Simulation summary

non-crystalline Ga2O3, reaction Ga-O + HF → Ga-F + H-O of one molecule with one Ga-O bond, at one 1.79 Å bond picked for a low transition state, with the attacked Ga bonded to 4 O, and the leaving O to 2 Ga at an angle of 103° to the bond, before the molecule comes | r²SCAN+rVV10 (remark: a learned potential made the glass) | q_Bader(attacked Ga): 1.90 e | leaving O Bader charge: -1.23 e